First-principles data

Calculations on the (100) surface of V2AgO6 (P-1) (13.8 Å film) with DFT (PBEsol) yield a work function of 6.62 eV.